[r²SCAN+rVV10] MgGa2Te4 in I422: energy above hull = 172 meV/atom, cohesive energy = 2.96 eV/atom, density = 5.45 g/cm³, formation energy with spin-orbit coupling = -0.394 eV/atom
[r2SCAN] KLi2Au2As2 in R-3m: mean interband ε2 from 800 to 2500 nm = 7.0
[r²SCAN shifted to the HSE06 gap] TiP4O12 in C2/c: onset of direct absorption at 1 per μm = 4.30 eV, calculated onset above band gap = 0.11 eV, onset of direct absorption at 10 per μm = 4.53 eV, direct absorption at 589 nm = 0.00 per μm, efficiency of an ideal solar cell 0.5 μm thick by direct absorption = 0.0 %
[r2SCAN] SmAlGe in I4_1md: states at the Fermi level per eV per atom of its element (Sm 5d) = 0.088, states at the Fermi level per eV per atom of its element (Al 3p) = 0.026, states at the Fermi level per eV per atom of its element (Ge 4s) = 0.004, states at the Fermi level per eV per atom of its element (Ge 4p) = 0.021
[r2SCAN] Pu5Pb3 in I4/mcm: sizes of spin moments (with spin-orbit coupling, Pu) = 5.15 μB, sizes of spin moments (with spin-orbit coupling, Pb) = 0.16 μB, net spin moment (with spin-orbit coupling) = 28.48 μB per formula unit
[r2SCAN] Zr4MnFe3 in P4/mmm: electrons per atom (filled shells, Zr 4d) = 3.2, band centre from the Fermi level (filled shells, Zr 4d) = -2.02 eV, electrons per atom (filled shells, Mn 3d) = 5.6, band centre from the Fermi level (filled shells, Mn 3d) = -2.69 eV, electrons per atom (filled shells, Fe 3d) = 6.9, band centre from the Fermi level (filled shells, Fe 3d) = -1.74 eV
[r2SCAN] Li2Pt3Sb2 in R3m: unscreened plasma energy of free electrons = 4.76 eV, least unscreened plasma energy over polarisations = 4.23 eV, lowest plasmon = 15.64 eV, plasmonic quality −ε1/ε2 at 633 nm = 0.73, sunlight absorbed by an opaque piece = 38 %, daylight through a 10 nm film = 41 %
[r²SCAN+U] CoCrPaO6 in P-1: mean electron effective mass = 16.00 electron masses
[r2SCAN] Y2CoZn16 in R3m: states at the Fermi level per eV per atom of its element (Y 4d) = 0.86, states at the Fermi level per eV per atom of its element (Co 3d) = 1.21, states at the Fermi level per eV per atom of its element (Zn 3d) = 0.008
[HSE06] Fr2ZnF5 in P4/mmm: sizes of the largest moments within atomic spheres (Zn) = 0.31 μB, sizes of the largest moments within atomic spheres (F) = 0.18 μB
[r²SCAN+rVV10] CsNdHgSe3 in Cmcm: nearest neighbours (Hg–Se) = 2.61 Å, nearest neighbours (Nd–Se) = 2.98 Å, nearest neighbours (Cs–Se) = 3.59 Å
[r²SCAN+U] NaCu3F6 in Cmmm: permittivity at 633 nm (ε1) = 2.6, permittivity at 633 nm (ε2) = 0.18